Simulation summary

Task: estimate the r2SCAN+rVV10 result for Zn3In3As4Te2 (P-4m2).
Answer: formation energy -0.3 eV/atom

Task: estimate the r2SCAN result for Pd2CuAl (Fm-3m).
Answer: formation energy -0.6 eV/atom

Task: estimate the r2SCAN+rVV10 result for PtAuSn2 (P-3m1).
Answer: formation energy -0.4 eV/atom

Q: What does r2SCANh give for Ni3CdInS2 (R-3m)?
A: The formation energy is -0.5 eV/atom.